compound	space group	case	functional	quadrupole coupling eQVzz/h of ⁶⁹Ga [MHz]	net spin on the atom (in its Voronoi cell) [electrons]
wurtzite GaN	P6<sub>3</sub>mc	B<sub>Ga</sub>–B<sub>Ga</sub>, charge +1, spin 1/2, about C1 symmetry, nucleus: Ga with 4 N at 1.94 to 2.00 Å, 3.26 Å from the atom with the most spin	PBEsol on HSE06 geometries	7.35	-0.001